Simulation summary

r²SCAN+rVV10 predicts that K3Tl4AgCl8 in R-3m has an electrons per atom (filled shells, K 3p) of 6.0, a band centre from the valence band top (filled shells, K 3p) of -12.02 eV, an electrons per atom (filled shells, Tl 6s) of 1.9, a band centre from the valence band top (filled shells, Tl 6s) of -3.39 eV, an electrons per atom (filled shells, Tl 6p) of 0.8 and an electrons per atom (filled shells, Ag 4d) of 9.9.